{"formula": "trigonal MgPt₃In₂", "sg": "No. 164", "xc": "r2SCAN meta-GGA", "ρ × λ parallel to the c axis [10⁻¹⁶ Ω m²]": 8.871}
{"formula": "Ba2SeTe", "sg": "R3m", "xc": "r2SCAN meta-GGA", "atomic volume [Å^3/atom]": 40.2}
{"formula": "Ga4NP2Sb", "sg": "P-4m2", "xc": "HSE03", "atomic volume [Å^3/atom]": 19.6}
{"formula": "cubic TiV₂Ru", "sg": "No. 216", "case": "at 9 GPa", "xc": "HSE06 hybrid DFT", "density of states within about 0.2 eV of the Fermi energy [states/eV per atom]": 0.906, "mean Fermi velocity ⟨v_F⟩ [10⁵ m/s]": 4.636}
{"formula": "CrMo3Ru2", "sg": "R-3m", "case": "-1.2% biaxial strain in the (11-20) plane", "xc": "HISS", "density of states within about 0.2 eV of the Fermi energy [states/eV per atom]": 0.482, "elastic strain energy [meV atom⁻¹]": 6.537, "average in-plane normal stress (+ tensile, − compressive) [GPa]": -6.174}
{"formula": "NaAgPtCl6", "sg": "P312", "xc": "r²SCAN+rVV10", "atomic volume [Å^3/atom]": 24.4}
{"formula": "tetragonal K₅RbOTe₂", "sg": "No. 107", "xc": "r2SCAN meta-GGA", "direction-averaged optical dielectric constant": 3.802, "directionally averaged long-wavelength refractive index": 1.950}
{"formula": "MgGa2SiO6", "sg": "R3", "xc": "r2SCAN meta-GGA", "formation enthalpy [eV/atom]": -2.49}
{"formula": "RbAlIn2I6", "sg": "R3", "xc": "HISS+SOC", "computed band gap [eV]": 2.77}
{"formula": "K2PtCl6-type Rb₂WCl₆", "xc": "DFT-LDA", "computed band gap [eV]": 0.00}
{"formula": "cubic IrRhZnGa", "sg": "No. 216", "case": "-1.5% biaxial strain in the (110) plane", "xc": "MACE-MPA-0 (machine-learned potential)", "elastic strain energy [meV atom⁻¹]": 7.073, "average in-plane normal stress (+ tensile, − compressive) [GPa]": -5.673}
{"formula": "monoclinic SnPb₂SiO₈", "sg": "No. 10", "xc": "DFT-LDA", "remark": "doubtful: it includes the strain energy of another functional's geometry", "formation enthalpy [eV/atom]": -1.73}
{"formula": "Sr2IrH5", "sg": "I4mm", "xc": "DFT-LDA", "wavenumber of the lowest-lying optical phonon at the Brillouin zone centre (negative if imaginary) [cm⁻¹]": 114.9}
{"formula": "monoclinic AgMnO₂", "sg": "No. 12", "xc": "PET-OMat-S (machine-learned potential)", "remark": "not the ground state; without LO-TO splitting", "highest-frequency Γ mode without LO–TO splitting [cm⁻¹]": 597}
{"formula": "trigonal MgHg₅Se₄Te₂", "sg": "No. 156", "case": "+2% biaxial strain in the (0001) plane", "xc": "LC-ωPBE", "atomic volume [Å^3/atom]": 30.0}
{"formula": "Mg3BeAs2O", "sg": "P4/mmm", "xc": "DFT (PBEsol)", "atomic volume [Å^3/atom]": 18.5}